Computed values

Si-N bond breaking by acid hydrolysis (H₃O⁺ in water, Si3N4 cluster model Si(NH₂)₂(OH)-NHSiH₃) (explicit solvation by 2 further H2O, 1 mol dm⁻³ etchant, by an associative mechanism) was studied in ωB97M-V/SMD//B3LYP-D4 (remark: this method missed its lab check; the change with temperature is unreliable; probably overstates the barrier, as another protonated group would leave first; ωB97M-V's Si-N barriers are far below those from measured etch rates), where its Gibbs free energy of activation ΔG‡ at 80 °C for the greatest climb from the reactants or any previously reached minimum equals 62.4 kJ/mol, its lg(k/s⁻¹) per bond from Eyring theory at 80 °C and c(etchant) = 1 mol/L equals 3.6, its Gibbs free energy of activation ΔG‡ at 160 °C for the greatest climb from the reactants or any previously reached minimum equals 65.3 kJ/mol and its lg(k/s⁻¹) per bond from Eyring theory at 160 °C and c(etchant) = 1 mol/L equals 5.1.
the gas-phase protolysis Nb(CH3)3Cl2 + CH3OH → Nb(CH3O)(CH3)2Cl2 + CH4 was studied in PW6B95-D3(BJ)//ωB97X-D3(BJ) (remark: the same calculation in ωB97M-V missed its lab check on activation energies), where its enthalpy of the singlet transition state relative to the separated reactants at 298 K equals 31.7 kJ/mol.
Within rev-vdW-DF2, the reaction CH3OH* → CH3O* + H* on Ir(211) precovered with 1.6 (EtCp) per nm² (1.82 nm² cell) (remark: this method missed its lab check on clean surfaces' barriers; any barrier to entering the layer is left out) is found to have an E_TS − E(gas-phase reactant) of -0.38 eV.
the reaction CH₃CH₂CH₃* → CH₃CH₂CH₂* + H* on Al-terminated D023-ZrAl₃(110) was studied in harmonic transition-state theory on optB88-vdW//rev-vdW-DF2 (remark: the same calculation in rev-vdW-DF2 missed its lab check on barriers), where its log10(k_f/s⁻¹) at 200 °C equals -1.7, its log10(k_f/s⁻¹) at 300 °C equals 0.7, its log10(k_f/s⁻¹) at 400 °C equals 2.3, its base-10 logarithm of the per-site reverse rate constant in s⁻¹ at 300 °C and unit coverages equals 2.1 and its log10 γ at 300 °C, γ = reaction probability per gas-surface collision equals -11.5.
WC (P-6m2, no. 187) (WC structure, (11-20) biaxial tension, equal in-plane strains, zero out-of-plane normal stress) was studied in DFT-r2SCAN (remark: past the first instability in r2SCAN), where its length of the most stretched W–C bond at 12% biaxial strain equals 2.523 Å, its length of the most stretched W–C bond at 14% biaxial strain equals 2.607 Å, its length of the most stretched W–C bond at 16% biaxial strain equals 2.712 Å and its length of the most stretched W–C bond at 18% biaxial strain equals 3.000 Å.
The Cr_In defect in ordered In₀.₂₅Al₀.₇₅As (P-43m, no. 215) (alloy with ordered site occupancies) was studied in r2SCAN with HSE06 band edges (remark: this method missed its lab check), where its highest stable charge state equals 1 e.
A Zn atom (bonded to 4 O; 3.84 Å from the defect) at an O vacancy with one H 2.0 Å away (charge -1; as H on metal; the missing O was bonded to 1 In and 2 Ga; the metals nearest to the vacant site are Ga at 1.5 Å, In at 1.6 Å, Ga at 2.3 Å, Ga at 3.3 Å and Zn at 3.6 Å) in amorphous multicomponent oxide with In, Ga and Zn cations in a mole ratio of 1:4:1 was studied in DFT-r2SCAN (remark: not checked against measurements; a learned potential made the glass; metals trap two of the electrons, and in HSE06 such forms are almost never as stable as charge +1; without the cell's charged background, about 0.2 eV higher per unit of positive charge; with the core hole its sign may differ), where its Zn 1s BE shift (initial state only) vs. mean Zn BE of the defect-free film equals 0.08 eV and its Zn 1s binding energy shift without final-state effects, relative to the same atom in the absence of the defect equals -0.07 eV.
An In atom (neighbours O at 2.10, 2.19, 2.21 and 2.28 Å; H at 1.81 Å; nearest metal In at 3.02 Å; 1.81 Å from the defect) at an O vacancy holding two H (charge 0; as two H on metals; the missing O was bonded to 4 In; nearest metals In at 2.1 Å, In at 2.3 Å, In at 2.4 Å, In at 2.8 Å and Zn at 3.7 Å) in amorphous In-Zn-O with In:Zn = 2:1 was studied in DFT-r2SCAN (remark: not checked against measurements; a learned potential made the glass; with the core hole its sign may differ), where its In 1s BE shift (initial state only) vs. mean In BE of the defect-free film equals 0.38 eV and its In 1s binding energy shift without final-state effects, relative to the same atom in the absence of the defect equals 0.03 eV.
Within PBE0-D3(BJ)//ωB97X-D3(BJ), the O-atom transfer RhH(PF₃)₃(g) + N₂O(g) → RhH(O)(PF₃)₃(g) + N₂(g) (remark: the same calculation in ωB97M-V missed its lab check on transition metals' reaction enthalpies; a species has a lower, rearranged form; a species is a high-lying triplet, not what would really form) is found to have a ΔH of reaction at 298 K of 30.1 kJ/mol.
Within r2SCAN + harmonic transition-state theory, interstitial bromine (Brᵢ) diffusion in ZrN (Fm-3m, no. 225) (Br_N at rest (N ejected), p(Br₂) = 1 bar, infinite dilution, compound formation suppressed) (remark: not checked against measurements; the small cell strains the interstitial, raising its energy; the small cell strains the saddle, raising its energy) is found to have a log10 P (permeability in atoms/m/s, T = 100 °C) of -141.2, a log10 P (permeability in atoms/m/s, T = 400 °C) of -70.6 and a log10 P (permeability in atoms/m/s, T = 800 °C) of -37.9.
Within r2SCAN on r2SCAN+rVV10 geometries, a C atom (bonded to 3 H and N; one of 8 alike) of intact adsorbed Zr(NMe2)4 on bare Al(111) surface (coverage 0.91 × 10¹⁴ cm⁻²) is found to have a ground-state Bader charge of C of 0.31 e, a C Bader charge (core-hole state, incl. hole charge) of -0.80 e, a screening electrons gained by the adsorbate with the core hole (Bader count, which overstates charge transfer) of 0.53 and a spread of initial-state C 1s binding-energy shifts over like sites (maximum minus minimum) of 0.36 eV.
gaseous CoMe (name: methylcobalt) was studied in binary-encounter-Bethe (BEB) theory on G0W0 levels//ωB97X-D3(BJ) (remark: not checked against measurements), where its maximum total ionisation cross section by electron impact equals 8.08 Å² and its electron energy at which the ionization cross section peaks equals 86 eV.
Within PBEsol on r2SCAN geometries, vacancy-mediated tungsten diffusion in IrSi (Pnma, no. 62) (replacing iridium, paired with an iridium vacancy, b the shortest and c the longest axis) (remark: not checked against measurements; a lower path may be missing; activation energies built on it missed their lab check) is found to have an energy barrier for migration parallel to [010] of 3.36 eV, an upper bound on E_m for in-plane migration in (100) of 3.36 eV, an upper bound on the migration barrier for three-dimensional diffusion of 3.51 eV and a maximum saddle-point energy of the dopant-moving jumps, with the lowest dopant–vacancy pair as zero of 3.36 eV.
Within HSE06 ΔSCF on r2SCAN geometries, the (C_O + Be_Ga) complex in β-Ga₂O₃ (C2/m, no. 12) (charge +1, on the O site with 3 Ga at 1.84 to 1.94 Å and the Ga site with 4 O at 1.84 to 1.87 Å, atom: C with 1 O at 1.28 Å, 1 Be at 1.68 Å and 1 Ga at 2.04 Å, part of the defect) (remark: such values missed their lab check) is found to have a C 1s core-level shift with respect to the carbon interstitial in the +4 charge state of -6.61 eV.
The (P_C + Be_Si) complex in 4H-SiC (P6₃mc, no. 186) (4H polytype, charge 0, spin 1/2, on the hexagonal site of Si and the quasi-cubic site of C, about C1 symmetry, nucleus: C with 1 Be at 1.85 Å and 3 Si at 1.86 to 1.88 Å, 2.91 Å from the atom with the most spin) was studied in r2SCAN on HSE06 geometries (remark: in a test radical the isotropic part was over 25% off the all-electron value), where its isotropic ¹³C hyperfine coupling constant equals 39.8 MHz and its axial component b of the carbon-13 hyperfine tensor (A∥ = a + 2b) equals 16.7 MHz.
the aqueous oxidation of the Si-Si bond of SiH(OH)-SiH2 in the ring SiH(OH)(SiH2)5 (a cluster model of amorphous silicon) by H2O2 (stepwise oxidation mechanism, 3 additional explicit waters, etchant concentration 1 mol/L) was studied in LC-ωPBE-D3(BJ)/SMD//B3LYP-D4 (remark: this method missed its lab check), where its ΔG_RC relative to isolated reactants (T = 25 °C) equals 20.9 kJ/mol, its G_rel of the 1st TS (Si–O formation with 3-fold H transfer, 25 °C, separated reactants as reference) equals 93.1 kJ/mol, its Gibbs energy of the addition intermediate at 25 °C measured from the isolated reactants equals 83.7 kJ/mol, its relative Gibbs energy of TS2 at 25 °C (forming Si–O, breaking Si–Si and O–O, 2 H transfers, separated reactants = 0) equals 106.1 kJ/mol and its Gibbs free energy of the product complex relative to the separated reactants at 25 °C equals -490.6 kJ/mol.
Within HSE06 ΔSCF on r2SCAN+rVV10 geometries, a Cl atom (bonded to Al; one of 3 alike) of intact adsorbed AlCl3 on α-cristobalite-phase SiO₂(101) with 4.9 surface Si-H species per nm² (coverage 0.61 × 10¹⁴ cm⁻²) (remark: not checked against measurements) is found to have a chemical shift ΔE_b of the chlorine 2p3/2 binding energy relative to chlorine bonded to aluminum in AlCl₃ vapour of -2.05 eV.
Within harmonic transition-state theory on optB88-vdW//rev-vdW-DF2, the reaction Mo(C6H6)2* + O* → Mo(C6H6)* + cyclo[CH(O)CHCHCHCHCH]* on Mo(110) precovered with 4.6 O per nm² (surface cell area 1.75 nm²) (remark: the same calculation in rev-vdW-DF2 missed its lab check on clean surfaces' barriers; the path may rise further; only an estimate, as no saddle converged; may be too fast, as any rise to the separated fragments isn't counted) is found to have a log10 of the forward rate constant in s⁻¹ at 200 °C, per site at unit coverages of -1.6, a log10 of the forward rate constant in s⁻¹ at 300 °C, per site at unit coverages of 0.7 and a log10 of the forward rate constant in s⁻¹ at 400 °C, per site at unit coverages of 2.4.
Within LAK on r2SCAN geometries, an H atom (neighbours Zn at 1.53 Å (which has 3 O), Ga at 2.00 Å (3 O); nearest O at 2.44 and 2.62 Å) at an O vacancy holding two H (charge 0; as two H on metals; the missing O was bonded to 1 In, 1 Ga and 1 Zn; nearest metals Ga at 1.8 Å, Zn at 1.9 Å, In at 2.2 Å, Ga at 3.2 Å and Ga at 3.5 Å) in amorphous multicomponent oxide with In, Ga and Zn cations in a mole ratio of 3:2:1 (remark: such values missed their lab check, which had only other elements; a learned potential made the glass) is found to have a ²H quadrupole coupling constant C_Q of 0.082 MHz and a quadrupole asymmetry parameter η of 0.19.
An O atom (neighbours Zn at 2.00 Å (which has 4 O), Zn at 2.02 Å (4 O), In at 2.20 Å (6 O), In at 2.50 Å (5 O)) in amorphous multicomponent oxide with In, Ga and Zn cations in a mole ratio of 5:1:6 (undefected host, quenched structure no. 6, broadening width 1 eV, energies corrected to reproduce the experimental peak in ZnO) was studied in r2SCAN with half a core hole (remark: such values missed their lab check; a learned potential made the glass), where its O K-edge onset energy (σ = 0.25 Mb) equals 531.31 eV, its O K-edge XAS intensity-weighted average energy (IWAE, 528–548 eV) equals 538.02 eV, its photon energy of the 1st of 3 absorption maxima at the oxygen K edge equals 534.5 eV, its hν at the 2nd of 3 O K-edge absorption maxima equals 536.9 eV and its O K-edge XANES peak position (peak 3 of 3) equals 545.1 eV.
the reaction Al(CH3CH(CH2)CH3)3I* → Al(CH3CH(CH2)CH3)2I* + CH3CH(CH2)CH3* on Al/Cu-terminated θ-CuAl2(101) was studied in rev-vdW-DF2 (remark: this method missed its lab check; an earlier saddle may be higher; only an estimate, as no saddle converged), where its energy barrier for the surface reaction from the adsorbed initial state equals 0.35 eV.
(CH₃)₂NNH₂* dissociating to CH₃N(CH₂)NH₂* + H* on Ru(0001) at 1.9 chd/nm² (1.59 nm² cell, chd: 1,3-cyclohexadiene) was studied in RPBE//rev-vdW-DF2 (remark: the reactant is unbound in this method, so this means little), where its energy barrier for the surface reaction from the adsorbed initial state equals 0.76 eV.
C on N's site next to a vacancy of Al in wurtzite AlN (P63mc) (net spin 0 μB at charge +2 and 1 μB at charge +1) was studied in DFT-r2SCAN (remark: it has rearranged away from the named sites; the same atoms are lower as another defect; one charge is never the lowest (negative U); an unsure charge correction; such barriers missed their lab check, and real ones can be far lower), where its height of the crossing point above the initial-state minimum in the configuration coordinate diagram, electron capture at q = +2 equals 1.59 eV, its Marcus electron-capture barrier, q = +2 equals 0.63 eV, its classical hole capture barrier at charge +1 from the configuration coordinate diagram equals 0.55 eV and its Marcus hole-capture barrier, q = +1 equals 0.25 eV.
Within DFT-HSE06, N on O's site with added H near the interface of amorphous Al2O3 on β-Ga2O3(-201) (5.9 Å from interface 1 on the β-Ga₂O₃ side) (remark: one site in one model; its depth differs with its charge; this method missed its lab check) is found to have a (+1/0) charge transition level above the VBM of β-Ga₂O₃ of 1.25 eV.
Within DFT-PBEsol, P42/nmc-phase Hf₀.₅Zr₀.₅O₂ whose cation sites are 6.25% Mg and whose O sites are 3.12% vacant, the vacancies compensating the dopant (epitaxial constraint: polar phase (001), biaxial strain -2%, orientation of lowest energy for this phase, 1 SQS, Hf₁₅Zr₁₅Mg₂O₆₂) (remark: the same calculation in r2SCAN+rVV10 missed its lab check) is found to have a ΔE vs. polar Pca21 film of -9.8 meV per formula unit.
Within DFT-r2SCAN, a threefold-coordinated Ga atom with one dangling bond and three N neighbours, near the interface between SiO₂ and the polar faces of GaN (0.7 Å into the GaN from interface 1, the Ga face, (0001), of GaN against SiO2, total charge 0, reaction: among the atoms of Ga-F + H2O, a step that breaks Ga-O, Ga-F and O-H and forms Ga-O, Ga-O and F-H) (remark: one path at one site in one model; an end point may not be fully relaxed; may include a change elsewhere in the stack; the path dips below its end; not checked against measurements) is found to have a final-state energy minus the summed energies of the separate neutral passivated site and gas-phase H₂O molecule of -0.20 eV.
Within CCSD(T)//ωB97X-D3(BJ), the electron-induced ion-pair dissociation of gaseous CoF(CO)₃ into CO⁺ and CoF(CO)₂⁻ (remark: not checked against measurements; some of this molecule's thresholds have a large triples correction; a ground state's spin is unsure) is found to have a thermodynamic threshold (T = 0 K) of 13.10 eV.
An O atom (bonded to 1 N at 1.29 Å and 1 In at 2.11 Å with an angle of 114°; bonded to the added N; 0.5 Å into the amorphous InGa3Zn2O8 from the interface) at an O vacancy with added N (charge +4; spin moment 1 μB; at the interface) in a stack of amorphous HfO2 on amorphous InGa3Zn2O8 was studied in HSE06 ΔSCF (remark: atoms' shifts narrowly missed their lab check; one small model of the interface; the mean of any spin-split line; includes a wider rearrangement of the stack; atoms move off their sites), where its O 1s BE shift vs. the same atom without the defect equals 3.01 eV.
Within detailed balance with unit sticking on r2SCAN+rVV10//rev-vdW-DF2, Al(CH3CH(CH2)CH3)2(acac) adsorbed on Al/Cu-terminated η2-CuAl(001) (axes b < c < a) (acac: acetylacetonate) (remark: the same calculation in rev-vdW-DF2 missed its lab check on binding energies) is found to have a log10(k_des/s⁻¹) at 200 °C of -6.4, a log10(k_des/s⁻¹) at 300 °C of -1.7 and a log10(k_des/s⁻¹) at 400 °C of 1.7.
Within DLPNO-CCSD(T)/CBS//B3LYP-D4 plus ωB97M-V/SMD solvation, the reaction of S(O)₂(OH)(OOH) with Ge(OH)₂(GeH₃)₂ in water to give H₂SO₄ and Ge(OH)₂(GeH₃)(OGeH₃) (1 molar in pure water, molecules treated as undissociated, explicit solvent omitted) (remark: checked against only a few measurements) is found to have a Gibbs free energy of reaction at 25 °C of -405.6 kJ/mol.
Within HSE06 on r2SCAN geometries, an In atom (bonded to 5 O; to 6 O without the defect; 2.48 Å from the defect) at an O vacancy holding two H (charge +2; as one H on metal and a hydroxyl; the missing O was bonded to 2 In and 1 Zn; nearest metals Zn at 1.8 Å, In at 2.2 Å, In at 2.5 Å, In at 3.4 Å and In at 3.4 Å) in amorphous In-Zn oxide (In:Zn = 5:1) (remark: such values missed their lab check, which had only other elements; a learned potential made the glass) is found to have an indium-115 quadrupolar coupling C_Q of -273 MHz.
A Ga atom (bonded to 4 O; 3.66 Å from the defect) at an O vacancy (charge +2; the missing O was bonded to 2 Ga and 1 Zn; nearest metals Zn at 2.1 Å, Ga at 2.1 Å, Ga at 2.5 Å, Ga at 3.1 Å and Ga at 3.7 Å) in amorphous Ga-Zn-O with Ga:Zn = 1:1 was studied in LAK on r2SCAN geometries (remark: such values missed their lab check; a learned potential made the glass; includes a lasting rearrangement of the glass), where its ⁷¹Ga C_Q equals -13.4 MHz.